DFT results

r2SCAN meta-GGA predicts that Re3BC (space group Cmcm) has a heat of formation of 0.12 eV/atom.
r²SCAN+rVV10 predicts that ordered Cs0.5Rb0.5PdF3 (space group Fm-3m) has a heat of formation of -2.18 eV/atom.